Simulation summary

Formula, Case, Theory, Remark, Forward barrier from the local minimum just before the transition state [eV], Reverse barrier from the local minimum just after the transition state [eV]
reaction Al(Me-amd)(CH3)* → Al(CH3)* + Me-amd* on NiAl(100), "Me-amd: N,N'-dimethylacetamidinate", non-spin-polarized r2SCAN+rVV10//rev-vdW-DF2, the same calculation in rev-vdW-DF2 missed its lab check; these minima needn't be the lowest, 0.015, 1.054
reaction AlH(CH3)* → Al(CH3)* + H* on θ-CuAl2(101), -, non-spin-polarized r2SCAN+rVV10//rev-vdW-DF2, the same calculation in rev-vdW-DF2 missed its lab check; these minima needn't be the lowest, 0.156, 0.479
Al(C2H5)2F(ads) → Al(C2H5)2(ads) + F(ads) on Ni2Al3(10-11), -, non-spin-polarized r2SCAN+rVV10//rev-vdW-DF2, the same calculation in rev-vdW-DF2 missed its lab check; these minima needn't be the lowest, 0.385, 0.553
the reaction Cu(dmap)* → Cu(CH3N(CH3)CH2C(CH3)O)* + H* on η2-CuAl(001), dmap: 1-dimethylamino-2-propoxide, non-spin-polarized r2SCAN+rVV10//rev-vdW-DF2, the same calculation in rev-vdW-DF2 missed its lab check; these minima needn't be the lowest, 1.230, 0.048
reaction CHCHCHC* → CCHCHC* + H* on C54-TiSi2(131), -, non-spin-polarized r2SCAN+rVV10//rev-vdW-DF2, the same calculation in rev-vdW-DF2 missed its lab check; these minima needn't be the lowest, 0.544, 0.484
reaction CH3C(CH2)CH2* → tmm* + H* on HfN(100), tmm: trimethylenemethane, non-spin-polarized r2SCAN+rVV10//rev-vdW-DF2, the same calculation in rev-vdW-DF2 missed its lab check; these minima needn't be the lowest, 1.254, 0.353